DFT results

We ran HSE06 (relaxed in HSE06) on one added water molecule (whole or as two hydroxyls) in amorphous InGaZnO4 of low density (5.24 g/cm³) (remark: a learned potential made the glass; not checked against measurements, and a related check on crystals missed) and found that its standard deviation over sites beside voids of the energy as two hydroxyls less that as the whole molecule is 0.18 eV.
When one added water molecule (whole or as two hydroxyls) in amorphous In-Ga oxide (In:Ga = 3:1) is calculated with HSE06 (relaxed in HSE06) (remark: a learned potential made the glass; not checked against measurements, and a related check on crystals missed), the standard deviation over sites beside voids of the energy as two hydroxyls less that as the whole molecule is 0.48 eV.
We ran DFT-r2SCAN on one added water molecule (whole or as two hydroxyls) in amorphous In-Ga oxide (In:Ga = 1:1) (remark: a learned potential made the glass; not checked against measurements, and a related check on crystals missed) and found that its standard deviation over sites beside voids of the energy as two hydroxyls less that as the whole molecule is 0.21 eV.
When one absorbed water molecule (undissociated or split into a hydroxyl pair) in an amorphous oxide with cation ratio In:Ga:Zn = 5:1:6 is calculated with DD-PBE0 (remark: a learned potential made the glass; not checked against measurements, and a related check on crystals missed), the standard deviation over sites beside voids of the energy as two hydroxyls less that as the whole molecule is 0.38 eV.
When one added water molecule (whole or as two hydroxyls) in amorphous In-Zn oxide (In:Zn = 1:5) is calculated with DD-PBE0 (remark: a learned potential made the glass; not checked against measurements, and a related check on crystals missed), the standard deviation over sites beside voids of the energy as two hydroxyls less that as the whole molecule is 0.13 eV.
We ran HISS on one absorbed water molecule (undissociated or split into a hydroxyl pair) in an amorphous oxide with cation ratio In:Ga:Zn = 5:1:3 (remark: a learned potential made the glass; not checked against measurements, and a related check on crystals missed) and found that its standard deviation over sites beside voids of the energy as two hydroxyls less that as the whole molecule is 0.52 eV.
We ran DFT-HSE06 on one absorbed water molecule (undissociated or split into a hydroxyl pair) in an amorphous oxide with cation ratio In:Ga:Zn = 2:1:2 (remark: a learned potential made the glass; not checked against measurements, and a related check on crystals missed) and found that its standard deviation over sites beside voids of the energy as two hydroxyls less that as the whole molecule is 0.26 eV.
When one added water molecule (whole or as two hydroxyls) in amorphous In-Zn oxide (In:Zn = 5:1) is calculated with HISS (remark: a learned potential made the glass; not checked against measurements, and a related check on crystals missed), the standard deviation over sites beside voids of the energy as two hydroxyls less that as the whole molecule is 0.33 eV.
When one added water molecule (whole or as two hydroxyls) in amorphous In-Ga-Zn oxide (In:Ga:Zn = 2:1:3) is calculated with HSE06 (relaxed in HSE06) (remark: a learned potential made the glass; not checked against measurements, and a related check on crystals missed), the standard deviation over sites beside voids of the energy as two hydroxyls less that as the whole molecule is 0.55 eV.
We ran HISS on one added water molecule (whole or as two hydroxyls) in amorphous In-Ga-Zn oxide (In:Ga:Zn = 4:1:1) (remark: a learned potential made the glass; not checked against measurements, and a related check on crystals missed) and found that its standard deviation over sites beside voids of the energy as two hydroxyls less that as the whole molecule is 0.49 eV.
When one absorbed water molecule (undissociated or split into a hydroxyl pair) in an amorphous oxide with cation ratio In:Ga:Zn = 3:1:2 is calculated with DFT-HSE06 (remark: a learned potential made the glass; not checked against measurements, and a related check on crystals missed), the standard deviation over sites beside voids of the energy as two hydroxyls less that as the whole molecule is 0.46 eV.
We ran HSE06 (relaxed in HSE06) on one absorbed water molecule (undissociated or split into a hydroxyl pair) in an amorphous oxide with cation ratio In:Ga:Zn = 1:2:1 (remark: a learned potential made the glass; not checked against measurements, and a related check on crystals missed) and found that its standard deviation over sites beside voids of the energy as two hydroxyls less that as the whole molecule is 0.25 eV.
We ran DFT-r2SCAN on one added water molecule (whole or as two hydroxyls) in amorphous In-Ga-Zn oxide (In:Ga:Zn = 2:3:1) (remark: a learned potential made the glass; not checked against measurements, and a related check on crystals missed) and found that its standard deviation over sites beside voids of the energy as two hydroxyls less that as the whole molecule is 0.33 eV.
When one added water molecule (whole or as two hydroxyls) in amorphous In-Zn oxide (In:Zn = 1:1) is calculated with DD-PBE0 (remark: a learned potential made the glass; not checked against measurements, and a related check on crystals missed), the standard deviation over sites beside voids of the energy as two hydroxyls less that as the whole molecule is 0.46 eV.